the transition state of the gas-phase reaction CoCp(CO)2 + C6H5OH → Co(OC6H5)(CO)2 + CpH (singlet path; second reactant: a molecular model of a phenolic hydroxyl; surface modeled: an oxidised carbon mask, or a resist) was studied in ωB97X-D3(BJ), where its interatomic distance R(Co-C) of the cleaving bond equals 2.26 angstrom, its Mayer bond order (MBO) of the Co–C bond being broken equals 0.65, its interatomic distance R(H-O) of the cleaving bond equals 1.32 angstrom, its Mayer bond order (MBO) of the H–O bond being broken equals 0.29, its distance between the Co and O atoms of the bond being made equals 1.90 angstrom and its Co–O Mayer bond order (forming bond) equals 0.50. the product complex of the gas-phase silylation Co(CH2CHCH2)(CO)3 + Si2H6 → Co(SiH3)(CO)3 + SiH3CH2CHCH2 (singlet) was studied in ωB97X-D3(BJ), where its Co–C distance (bond broken in the reaction) equals 2.08 angstrom, its MBO(Co–C) for the bond broken during the reaction equals 1.16, its bond length d_Si–Si of the cleaving bond equals 4.82 angstrom, its bond order (Mayer) of the cleaving Si–Si bond equals 0.00, its distance between the Co and Si atoms that become bonded in the reaction equals 2.29 angstrom and its Mayer bond index of the Co-Si bond that the reaction creates equals 0.81. the post-reactive complex in the gas-phase reaction of Co(CH<sub>2</sub>CHCH<sub>2</sub>)(CO)<sub>3</sub> with HCOOH to give Co(HCOO)(CO)<sub>3</sub> and CH<sub>3</sub>CHCH<sub>2</sub> (calculated as a singlet) was studied in ωB97X-D3(BJ), where its Co–C distance (bond broken in the reaction) equals 2.10 angstrom, its MBO(Co–C) for the bond broken during the reaction equals 1.16, its H–O distance (bond broken in the reaction) equals 4.43 angstrom, its MBO(H–O) for the bond broken during the reaction equals 0.00, its distance between the Co and O atoms that become bonded in the reaction equals 1.93 angstrom and its Mayer bond index of the Co-O bond that the reaction creates equals 0.66. the product-side complex on the gas-phase silylation pathway from Co(CH<sub>2</sub>CHCH<sub>2</sub>)(CO)<sub>3</sub> + SiH<sub>4</sub> to Co(SiH<sub>3</sub>)(CO)<sub>3</sub> + CH<sub>3</sub>CHCH<sub>2</sub> (calculated as a singlet) was studied in ωB97X-D3(BJ), where its Co–C distance (bond broken in the reaction) equals 2.09 angstrom, its MBO(Co–C) for the bond broken during the reaction equals 1.15, its H–Si distance (bond broken in the reaction) equals 4.46 angstrom, its MBO(H–Si) for the bond broken during the reaction equals 0.00, its distance between the Co and Si atoms that become bonded in the reaction equals 2.29 angstrom and its Mayer bond index of the Co-Si bond that the reaction creates equals 0.81. the product complex of the gas-phase ligand exchange Co(CH2CHCH2)(CO)3 + Zn(C2H5)2 → Co(C2H5)(CO)3 + Zn(CH2CHCH2)(C2H5) (singlet) was studied in ωB97X-V, where its Co–C distance (bond broken in the reaction) equals 2.12 angstrom, its MBO(Co–C) for the bond broken during the reaction equals 1.02, its Zn–C distance (bond broken in the reaction) equals 4.93 angstrom, its MBO(Zn–C) for the bond broken during the reaction equals 0.00, its distance between the Co and C atoms that become bonded in the reaction equals 2.05 angstrom and its Mayer bond index of the Co-C bond that the reaction creates equals 0.88. Within ωB97X-D3(BJ), the gas-phase protolysis CoCp2 + HI → CoCpI + CpH is found to have a d(Co-C) for the reacting bond of reactant 1 of 2.08 angstrom, a MBO of the reacting Co–C bond in reactant 1 of 2.18, a q(Co) (Hirshfeld, reactant 1) of 0.12 e, a H–I interatomic distance for the bond undergoing reaction in the second reactant of 1.61 angstrom and a Mayer bond order (MBO) of the reactive H–I bond in the second reactant of 0.99. Within ωB97X-D3(BJ), the product complex for the gas-phase ligand-exchange reaction Co(CH<sub>2</sub>CHCH<sub>2</sub>)(CO)<sub>3</sub> + SiH<sub>2</sub>Cl<sub>2</sub> → CoH(CO)<sub>3</sub> + SiHCl<sub>2</sub>CH<sub>2</sub>CHCH<sub>2</sub> (calculated as a singlet) is found to have a Co–C distance (bond broken in the reaction) of 2.06 angstrom, a MBO(Co–C) for the bond broken during the reaction of 1.21, a Si–H distance (bond broken in the reaction) of 4.60 angstrom, a MBO(Si–H) for the bond broken during the reaction of 0.00, a distance between the Co and H atoms that become bonded in the reaction of 1.47 angstrom and a Mayer bond index of the Co-H bond that the reaction creates of 0.76. gaseous Co(CO)2(NO)(OH2) (name: aquadicarbonyl(nitrosyl)cobalt) was studied in ωB97X-D3(BJ), where its distance from central Co to ligand C equals 1.841 angstrom, its R_Co–N equals 1.720 angstrom, its distance from central Co to ligand O equals 2.208 angstrom, its C-Co-C bond angle equals 103 degrees, its smallest angle between Co–C and Co–N bonds at the same Co atom equals 120 degrees and its θ<sub>max</sub>(C–Co–N) equals 121 degrees. the product complex of the gas-phase reaction CoCp(CO)2 + SiCl(OSiH3)3 → CoCl(CO)2 + Si(OSiH3)3(cyclo[CHCHCHCHCH]) (singlet; second reactant: a molecular model of a chloride; surface modeled: silica) was studied in ωB97X-D3(BJ), where its Co–C distance (bond broken in the reaction) equals 2.01 angstrom, its MBO(Co–C) for the bond broken during the reaction equals 2.52, its Si–Cl distance (bond broken in the reaction) equals 3.12 angstrom, its MBO(Si–Cl) for the bond broken during the reaction equals 0.10, its distance between the Co and Cl atoms that become bonded in the reaction equals 2.27 angstrom and its Mayer bond index of the Co-Cl bond that the reaction creates equals 0.72. Within ωB97X-D3(BJ), gaseous Co(CO)2⁻ (singlet, anion of: dicarbonylcobalt) (remark: a ground state's spin is unsure) is found to have a distance from central Co to ligand C of 1.780 angstrom and a C-Co-C bond angle of 180 degrees. gaseous Co(CO)(NO) (name: carbonyl(nitrosyl)cobalt) was studied in ωB97X-D3(BJ), where its R_Co–C equals 1.799 angstrom, its R_Co–N equals 1.720 angstrom and its C–Co–N angle equals 134 degrees. gaseous Co(C2H4) (name: (ethylene)cobalt) was studied in ωB97X-D3(BJ) (remark: a ground state's spin is unsure), where its distance from central Co to ligand C equals 1.967 angstrom. Within ωB97X-D3(BJ), gaseous Co(CO)2(NO)(NH3)⁻ (doublet, anion of: amminedicarbonyl(nitrosyl)cobalt) (remark: the ion is at best metastable) is found to have a distance from central Co to ligand C of 1.756 angstrom, a shortest distance from the central cobalt atom to a ligand nitrogen atom of 1.833 angstrom, a maximum centre-to-ligand Co–N distance of 2.275 angstrom, a C-Co-C bond angle of 99 degrees, a smallest angle between Co–C and Co–N bonds at the same Co atom of 114 degrees and a θ<sub>max</sub>(C–Co–N) of 122 degrees. the gas-phase reaction Co(CH<sub>2</sub>CHCH<sub>2</sub>)(CO)<sub>3</sub> + HCl → CoCl(CO)<sub>3</sub> + CH<sub>3</sub>CHCH<sub>2</sub> was studied in ωB97X-D3(BJ), where its d(Co-C) for the reacting bond of reactant 1 equals 1.99 angstrom, its MBO of the reacting Co–C bond in reactant 1 equals 1.93, its q(Co) (Hirshfeld, reactant 1) equals -0.02 e, its H–Cl interatomic distance for the bond undergoing reaction in the second reactant equals 1.28 angstrom and its Mayer bond order (MBO) of the reactive H–Cl bond in the second reactant equals 0.99. the product complex of the gas-phase reaction CoCp2 + Si(OH)4 → Co(OSi(OH)3)Cp + CpH (doublet; second reactant: a molecular model of a silanol, in a model with no Si-H; surface modeled: silica) was studied in ωB97X-D3(BJ), where its Co–C distance (bond broken in the reaction) equals 2.11 angstrom, its MBO(Co–C) for the bond broken during the reaction equals 1.08, its H–O distance (bond broken in the reaction) equals 4.55 angstrom, its MBO(H–O) for the bond broken during the reaction equals 0.00, its distance between the Co and O atoms that become bonded in the reaction equals 1.84 angstrom and its Mayer bond index of the Co-O bond that the reaction creates equals 0.69. Within ωB97X-D3(BJ), the transition state of the gas-phase reaction CoCp2 + Si(OH)(NH2)3 → Co(OSi(NH2)3)Cp + CpH (doublet path; second reactant: a molecular model of a silanol on nitride; surface modeled: silicon nitride) (remark: another of the model's groups binds in the highest saddle, which may lie too low) is found to have an interatomic distance R(Co-C) of the cleaving bond of 2.21 angstrom, a Mayer bond order (MBO) of the Co–C bond being broken of 0.91, an interatomic distance R(H-O) of the cleaving bond of 1.31 angstrom, a Mayer bond order (MBO) of the H–O bond being broken of 0.31, a distance between the Co and O atoms of the bond being made of 1.89 angstrom and a Co–O Mayer bond order (forming bond) of 0.56. gaseous Co(CO)(NO)⁻ (doublet, anion of: carbonyl(nitrosyl)cobalt) was studied in ωB97X-D3(BJ), where its R_Co–C equals 1.710 angstrom, its R_Co–N equals 1.794 angstrom and its C–Co–N angle equals 180 degrees. the gas-phase reaction CoCp2 + Si(NH2)4 → Co(NHSi(NH2)3)Cp + CpH (second reactant: a molecular model of an amino group; surface modeled: silicon nitride) was studied in ωB97X-D3(BJ), where its d(Co-C) for the reacting bond of reactant 1 equals 2.08 angstrom, its MBO of the reacting Co–C bond in reactant 1 equals 2.18, its q(Co) (Hirshfeld, reactant 1) equals 0.12 e, its H–N interatomic distance for the bond undergoing reaction in the second reactant equals 1.01 angstrom and its Mayer bond order (MBO) of the reactive H–N bond in the second reactant equals 0.95. gaseous Co(CO) (name: carbonylcobalt) was studied in ωB97X-D3(BJ), where its R_Co–C equals 1.704 angstrom. Within ωB97X-D3(BJ), the product-side complex on the gas-phase silylation pathway from Co(CH<sub>2</sub>CHCH<sub>2</sub>)(CO)<sub>3</sub> + SiH<sub>2</sub>Cl<sub>2</sub> to Co(SiHCl<sub>2</sub>)(CO)<sub>3</sub> + CH<sub>3</sub>CHCH<sub>2</sub> (calculated as a singlet) is found to have a Co–C distance (bond broken in the reaction) of 2.11 angstrom, a MBO(Co–C) for the bond broken during the reaction of 1.13, a H–Si distance (bond broken in the reaction) of 4.34 angstrom, a MBO(H–Si) for the bond broken during the reaction of 0.00, a distance between the Co and Si atoms that become bonded in the reaction of 2.25 angstrom and a Mayer bond index of the Co-Si bond that the reaction creates of 0.85. Within ωB97X-D3(BJ), the transition state of the gas-phase protolysis CoCp(CO)2 + HI → CoI(CO)2 + CpH (singlet path) is found to have an interatomic distance R(Co-C) of the cleaving bond of 2.06 angstrom, a Mayer bond order (MBO) of the Co–C bond being broken of 2.20, an interatomic distance R(H-I) of the cleaving bond of 2.23 angstrom, a Mayer bond order (MBO) of the H–I bond being broken of 0.36, a distance between the Co and I atoms of the bond being made of 3.43 angstrom and a Co–I Mayer bond order (forming bond) of 0.20. the first-order saddle point on the gas-phase ligand-exchange pathway from Co(CH<sub>2</sub>CHCH<sub>2</sub>)(CO)<sub>3</sub> + SiH<sub>2</sub>Cl<sub>2</sub> to CoCl(CO)<sub>3</sub> + SiH<sub>2</sub>ClCH<sub>2</sub>CHCH<sub>2</sub> (via the spin-singlet route) was studied in ωB97X-D3(BJ), where its interatomic distance R(Co-C) of the cleaving bond equals 2.23 angstrom, its Mayer bond order (MBO) of the Co–C bond being broken equals 0.82, its interatomic distance R(Si-Cl) of the cleaving bond equals 2.37 angstrom, its Mayer bond order (MBO) of the Si–Cl bond being broken equals 0.66, its distance between the Co and Cl atoms of the bond being made equals 3.02 angstrom and its Co–Cl Mayer bond order (forming bond) equals 0.21. Within ωB97X-D3(BJ), the first-order saddle point on the gas-phase ligand-exchange pathway from Co(CH<sub>2</sub>CHCH<sub>2</sub>)(CO)<sub>3</sub> + Zn(C<sub>2</sub>H<sub>5</sub>)<sub>2</sub> to Co(C<sub>2</sub>H<sub>5</sub>)(CO)<sub>3</sub> + Zn(CH<sub>2</sub>CHCH<sub>2</sub>)(C<sub>2</sub>H<sub>5</sub>) (via the spin-singlet route) is found to have an interatomic distance R(Co-C) of the cleaving bond of 2.13 angstrom, a Mayer bond order (MBO) of the Co–C bond being broken of 0.69, an interatomic distance R(Zn-C) of the cleaving bond of 2.57 angstrom, a Mayer bond order (MBO) of the Zn–C bond being broken of 0.13, a distance between the Co and C atoms of the bond being made of 2.09 angstrom and a Co–C Mayer bond order (forming bond) of 0.81. gaseous Co(CO)2(NO)(NMe3) was studied in PBE0-D3(BJ), where its d(Co-C), centre to ligand equals 1.794 angstrom, its shortest Co-N distance, centre to ligand equals 1.686 angstrom, its longest Co–N distance from central atom to ligand equals 2.117 angstrom, its IAO atomic charge at the Co centre equals 0.74 e and its QTAIM charge on the central Co equals 0.79 e. Within ωB97X-D3(BJ), the Co(CH<sub>2</sub>CHCH<sub>2</sub>)(CO)<sub>3</sub> + HCOOH → Co(HCOO)(CO)<sub>3</sub> + CH<sub>3</sub>CHCH<sub>2</sub> protolysis transition state in the gas phase (via the spin-singlet route) is found to have an interatomic distance R(Co-C) of the cleaving bond of 2.11 angstrom, a Mayer bond order (MBO) of the Co–C bond being broken of 0.78, an interatomic distance R(H-O) of the cleaving bond of 1.31 angstrom, a Mayer bond order (MBO) of the H–O bond being broken of 0.36, a distance between the Co and O atoms of the bond being made of 2.16 angstrom and a Co–O Mayer bond order (forming bond) of 0.31. Within PBE0-D3(BJ), gaseous Co(CO)4 is found to have a center-to-ligand Co-C distance of 1.819 angstrom, an IAO atomic charge at the Co centre of 0.67 e and a Bader charge of the central Co atom of 0.63 e. the reactant complex of the gas-phase ligand exchange CoCp2 + AlH3 → CoHCp + AlH2Cp (doublet) was studied in ωB97X-D3(BJ), where its Co–C distance (bond broken in the reaction) equals 2.09 angstrom, its MBO(Co–C) for the bond broken during the reaction equals 2.18, its Al–H distance (bond broken in the reaction) equals 1.59 angstrom, its MBO(Al–H) for the bond broken during the reaction equals 0.95, its distance between the Co and H atoms that become bonded in the reaction equals 3.48 angstrom and its Mayer bond index of the Co-H bond that the reaction creates equals 0.00. Within ωB97X-D3(BJ), the gas-phase protolysis Co(CH2CHCH2)(CO)3 + HCOOH → Co(HCOO)(CO)3 + CH3CHCH2 is found to have a d(Co-C) for the reacting bond of reactant 1 of 1.99 angstrom, a MBO of the reacting Co–C bond in reactant 1 of 1.93, a q(Co) (Hirshfeld, reactant 1) of -0.02 e, a H–O interatomic distance for the bond undergoing reaction in the second reactant of 0.97 angstrom and a Mayer bond order (MBO) of the reactive H–O bond in the second reactant of 0.95. gaseous Co(CO)2(NO)(N2) (name: dicarbonyl(dinitrogen)(nitrosyl)cobalt) was studied in ωB97X-D3(BJ), where its distance from central Co to ligand C equals 1.848 angstrom, its shortest distance from the central cobalt atom to a ligand nitrogen atom equals 1.702 angstrom, its maximum centre-to-ligand Co–N distance equals 1.996 angstrom, its C-Co-C bond angle equals 103 degrees, its smallest angle between Co–C and Co–N bonds at the same Co atom equals 101 degrees and its θ<sub>max</sub>(C–Co–N) equals 117 degrees. gaseous Co(CO)(NO)(NCMe)⁺ (doublet, cation of: (acetonitrile)(carbonyl)(nitrosyl)cobalt) was studied in ωB97X-D3(BJ), where its distance from central Co to ligand C equals 1.942 angstrom, its shortest distance from the central cobalt atom to a ligand nitrogen atom equals 1.770 angstrom, its maximum centre-to-ligand Co–N distance equals 1.984 angstrom, its smallest angle between Co–C and Co–N bonds at the same Co atom equals 103 degrees, its θ<sub>max</sub>(C–Co–N) equals 119 degrees and its N-Co-N bond angle equals 137 degrees. the gas-phase protolysis CoCp2 + HCl → CoCpCl + CpH was studied in ωB97X-D3(BJ), where its d(Co-C) for the reacting bond of reactant 1 equals 2.08 angstrom, its MBO of the reacting Co–C bond in reactant 1 equals 2.18, its q(Co) (Hirshfeld, reactant 1) equals 0.12 e, its H–Cl interatomic distance for the bond undergoing reaction in the second reactant equals 1.28 angstrom and its Mayer bond order (MBO) of the reactive H–Cl bond in the second reactant equals 0.99. Within ωB97X-D3(BJ), gaseous Co(CO)(NO)(PF3) (name: carbonyl(nitrosyl)(trifluorophosphine)cobalt) is found to have a R_Co–C of 1.836 angstrom, a R_Co–N of 1.702 angstrom, a R_Co–P of 2.130 angstrom, a C–Co–N angle of 123 degrees, a C–Co–P angle of 106 degrees and a N–Co–P angle of 119 degrees.